Calculations on Sn8Au2PdNi in I4/mmm, No. 139 with GGA-PBEsol yield a lowest zone-center optical phonon frequency (negative if imaginary) of 52.76 1/cm.

With GGA-PBEsol, we obtain for CdCN2 (cadmium cyanamide) in R-3m, No. 166 (-0.75% uniaxial strain along [1-100]) a lowest zone-center optical phonon frequency (negative if imaginary) of 192.4 1/cm, an orientation-averaged phonon thermal conductivity at 300 K of 6.579 W/(m K), a lattice thermal conductivity perpendicular to the c axis at 300 K of 5.804 W/(m K) and an orientation-averaged phonon thermal conductivity at 300 K for isotopically pure material of 6.632 W/(m K).

With MACE-MPA-0 (machine-learned potential), we obtain for MgTiO3 (magnesium titanate) in Cmc2_1, No. 36 a lowest zone-center optical phonon frequency (negative if imaginary) of -92.94 1/cm.

Calculations on ZrTeS4 in P2/m, No. 10 with PET-OMat-S+D3(BJ) (machine-learned potential) yield a lowest zone-center optical phonon frequency (negative if imaginary) of 49.25 1/cm.

Calculations on MnCdZnO3 in P-3m1 with SevenNet-l3i5 (machine-learned potential) (remark: not the ground state) yield a lowest zone-center optical phonon frequency (negative if imaginary) of 48.82 1/cm.

Calculations on GaNa4I5 in I4/m, No. 87 with MACE-MPA-0 (machine-learned potential) yield a lowest zone-center optical phonon frequency (negative if imaginary) of 36.34 1/cm.

Calculations on ordered Cd0.5Hg0.5S in P3m1, No. 156 with PET-OMAD-S (machine-learned potential) yield a lowest zone-center optical phonon frequency (negative if imaginary) of 21.17 1/cm.

With r²SCAN, we obtain for CuAu4 in I4/mmm, No. 139 a lowest zone-center optical phonon frequency (negative if imaginary) of 42.46 1/cm.

Calculations on Pd2BaSi in R-3m, No. 166 with SevenNet-l3i5 (machine-learned potential) yield a lowest zone-center optical phonon frequency (negative if imaginary) of 52.49 1/cm.

Calculations on GaYP2 in P-4m2, No. 115 with PET-MAD-S 1.6 (machine-learned potential) yield a lowest zone-center optical phonon frequency (negative if imaginary) of 71.35 1/cm.

With GGA-PBEsol, we obtain for MoB in I41/amd (+1.6% biaxial strain in the (100) plane) a lowest zone-center optical phonon frequency (negative if imaginary) of 154.4 1/cm.

Calculations on Al4PSb3 in R3m with r²SCAN yield a lowest zone-center optical phonon frequency (negative if imaginary) of 46.84 1/cm.

With HSE, we obtain for AuCu2Zn in P4/mmm a lowest zone-center optical phonon frequency (negative if imaginary) of 105.0 1/cm.

Calculations on ZnCdMgSe3 in Cm, No. 8 with GGA-PBEsol yield a lowest zone-center optical phonon frequency (negative if imaginary) of 49.61 1/cm.

With MACE-MPA-0 (machine-learned potential), we obtain for Sn2PtCdO6 in Cmmm, No. 65 (-0.75% uniaxial strain along [001]) a lowest zone-center optical phonon frequency (negative if imaginary) of 54.04 1/cm.

Calculations on AgIrY2C in P4/mmm, No. 123 with PET-OMat-S (machine-learned potential) yield a lowest zone-center optical phonon frequency (negative if imaginary) of 46.97 1/cm.

Calculations on W3Ta8Mo in Immm (at 16 GPa) with r²SCAN yield a lowest zone-center optical phonon frequency (negative if imaginary) of 111.4 1/cm.

With PET-OMat-S (machine-learned potential), we obtain for CuNiTe in F-43m, No. 216 a lowest zone-center optical phonon frequency (negative if imaginary) of 117.0 1/cm.

With MACE-MPA-0 (machine-learned potential), we obtain for RhPt2Mo4Nb in P-4m2, No. 115 a lowest zone-center optical phonon frequency (negative if imaginary) of 49.34 1/cm.

With PET-OMAD-S+D3(BJ) (machine-learned potential), we obtain for orthorhombic mercuric oxide a lowest zone-center optical phonon frequency (negative if imaginary) of 40.07 1/cm.

Calculations on ZrNbRe2 in P4/mmm (+2.25% shear strain between [100] and [001]) with PET-OMAD-S (machine-learned potential) yield a lowest zone-center optical phonon frequency (negative if imaginary) of 121.3 1/cm.

With SevenNet-l3i5 (machine-learned potential), we obtain for BiVO4 (bismuth vanadate) in C2/m, No. 12 (on the lattice of InVO4) a lowest zone-center optical phonon frequency (negative if imaginary) of -87.69 1/cm.

Calculations on Zn3Hg4CdS8 in P3m1, No. 156 with PET-OMat-S (machine-learned potential) yield a lowest zone-center optical phonon frequency (negative if imaginary) of 17.98 1/cm, an orientation-averaged phonon thermal conductivity at 300 K of 1.083 W/(m K), a lattice thermal conductivity perpendicular to the c axis at 300 K of 1.180 W/(m K), a lattice thermal conductivity in the c direction at 300 K of 0.890 W/(m K) and an orientation-averaged phonon thermal conductivity at 300 K for isotopically pure material of 1.092 W/(m K).

Calculations on Zr2TaRu6Al3 in Cmmm (on the lattice of Zr2TaRu6In3) with PET-OMAD-S (machine-learned potential) yield a lowest zone-center optical phonon frequency (negative if imaginary) of 88.22 1/cm.